LaGa₆Al (P4/mmm)
functional: hybrid DFT (HSE06)
density of states N(E) averaged over approximately EF ± 0.4 eV: 0.285 states/eV per atom

Na₂TlInS₄ (P2/m), point defect As_S (next to 2 In, 3 Na and 1 Tl), 1-in-16 replacement
functional: DFT-PBEsol
ΔE_sub: 2.3 eV

CdO, (10-10) thin film, thickness t ≈ 13 Å
functional: DFT (r2SCAN)
E_vac − E_CBM: 5.3 eV

wolframite InTaO₄ (P2/c), point defect Mo_Ta, 1-in-4 replacement
functional: hybrid DFT (HSE06)
remark: doubtful
largest on-site spin moment: 0.575 μ_B